* iron orthotantalate (P21/c): LAK (remark: not the ground state) largest spin moment on one atom 4.200 μB [measured: FeTaO4 (P42/mnm): ordered moment 2.96 μB (for Fe, 77 K)]
* ordered In0.5Al0.5N (R3m), uniaxial strain ε = -0.8% along [0001]: PBE lattice constant a 3.338 Å, lattice constant c 32.87 Å, density 5.334 g/cm³, mean distance to the nearest neighbour 1.982 Å, shortest distance from Al to its first shell of neighbours 1.864 Å, longest distance from Al to its first shell of neighbours 2.011 Å
* TiSiN2O (P21), (001) in-plane biaxial strain of +4.5%: r2SCAN mean in-plane stress, positive in tension 8.667 GPa
* gallium(II) selenide, nanosheet: vdW-DF-cx calculated band gap 2.1 eV
* Fe2CoNiB4 (Pm): MACE-MPA-0 (machine-learned potential) bulk modulus 256 GPa
* Cd3HgTe4 (Cm), -1% biaxial strain in the (100) plane: PBEsol longest distance from Te to its first shell of neighbours 2.814 Å, strain normal to the (100) plane 0.845 %
* TaNb4CN4 (P3m1), [11-20], [0001] shear strain component = +4.5%: PBE density of states within about 0.2 eV of the Fermi level 0.305 states/eV per atom, energy relative to the unstrained cell 12.71 meV/atom, shear stress 8.148 GPa
* Ga5PSb4 (P4/mmm), at 6 GPa: LDA volume 19 Å³/atom
* KLaMnO3 (C2/m): PBE+U volume 17 Å³/atom
* Pb3C2Ge (Imm2): MACE-MPA-0 (machine-learned potential) lowest optical phonon at the zone centre (negative if imaginary) 48.54 cm⁻¹
* Ca2SiO4 (P-3m1): r2SCAN+rVV10 (remark: doubtful: it includes the strain energy of another functional's geometry) formation energy -3.3 eV/atom [measured: Ca2SiO4 (phase not stated): formation enthalpy -538 kcal/mol, or -3.333 eV/atom (298 K)]
* ordered In0.25Ga0.25Al0.5P (R3m), uniaxial strain ε = +0.75% along [0001]: PBEsol volume 22 Å³/atom
* full-Heusler Co2ZrGa (Fm-3m): MACE-MPA-0 (machine-learned potential) longitudinal speed of sound in a polycrystal 5.757 km/s, transverse speed of sound in a polycrystal 3.007 km/s, elastic Debye temperature 417.0 K
* La2TaSbO8 (Cm), (010) biaxial strain, ε_∥ = +2%, ε_⊥ = 0: PBEsol energy relative to the unstrained cell 8.668 meV/atom, mean in-plane stress, positive in tension 4.920 GPa
* Ba2ZrNbO6 (P4/mmm): r2SCAN density of states within about 0.2 eV of the Fermi level 0.242 states/eV per atom
* Nb2Te (P-3m1): LDA volume 19 Å³/atom
* ScGaO3 (R32): PBE static dielectric constant 20
* BaAg2SnS4 (I222), (001) in-plane biaxial strain of +1%: r2SCAN electron effective mass 0.31 m_e
* Ge2Sb2Se2Te3 (Cm): SCAN (remark: doubtful: it includes the strain energy of another functional's geometry) formation energy -0.1 eV/atom
* Cd3Zn3SSe5 (P3m1): Stillinger-Weber (force field) (remark: without LO-TO splitting) highest zone-center phonon 420 cm-1
* Cu2CdSnO4 (P-31m): LDA density of states within about 0.4 eV of the Fermi level 0.170 states/eV per atom
* CuCd2Zn3O6 (P3m1): PET-OMat-S (machine-learned potential) volume 14 Å³/atom
* TiZrCN (P4/mmm), uniaxial strain ε = +1.5% along [100]: r2SCAN density of states within about 0.2 eV of the Fermi level 0.319 states/eV per atom, mean Fermi velocity 6.376 10⁵ m/s, energy relative to the unstrained cell 3.101 meV/atom, uniaxial stress, positive in tension 6.008 GPa
* NbW2S5Se, nanosheet: rSCAN density of states within about 0.2 eV of the Fermi level 0.345 states/eV per atom
* SnGe2SiO8 (P2/m): PBEsol electron effective mass 0.26 m_e
* ZrTiSe4 (P-4m2), at 4.5 GPa: PBEsol change in volume -4.609 %
* Ba2GaTaO6 (P4/mmm), (100) in-plane biaxial strain of +2.4%: PBE+rVV10L energy relative to the unstrained cell 12.04 meV/atom, mean in-plane stress, positive in tension 5.938 GPa
* rock-salt zirconium monosulfide (Fm-3m): PET-OMat-S (machine-learned potential) formation energy -1.4 eV/atom
* Ga2AlP3 (Cmc21): GFN1-xTB (tight binding) volume 22 Å³/atom
* marcasite-type ruthenium diarsenide (Pnnm), (001) biaxial strain, ε_∥ = +3%, ε_⊥ = 0: PBE mean distance to the nearest neighbour 2.538 Å, shortest distance from Ru to its first shell of neighbours 2.538 Å, longest distance from Ru to its first shell of neighbours 2.542 Å
* ordered Ga0.25Al0.75N (P3m1): PET-OMAD-S+D3(BJ) (machine-learned potential) volume 11 Å³/atom
* ZrNb3N4 (R-3m), pressurized to 4 GPa: PET-MAD-S 1.6 (machine-learned potential) volume 11 Å³/atom